PBEsol ΔSCF on r2SCAN+rVV10 geometries predicts that a C atom (bonded to 3 H and N; one of 6 alike) of intact adsorbed ZrCp(NMe2)3 on bare Cu(111) slab (coverage 0.67 per nm²) (remark: its lab check passed, but had no case like this) has a C 1s core-level binding energy (CLBE, Fermi-level reference, aligned to one measured peak) of 285.42 eV.
DD-PBE0 on HSE06 geometries predicts that a lanthanum–hydrogen defect pair (La_Zr–Hᵢ) in zircon-type ZrSiO₄ (charge -1, spin 1/2, about C1 symmetry, nucleus: La with 8 O at 2.31 to 2.57 Å, part of the defect, 3.74 Å from the atom with the most spin) (remark: this charge is never the stable one) has a net spin within the atom's Voronoi cell of 0.002 electrons.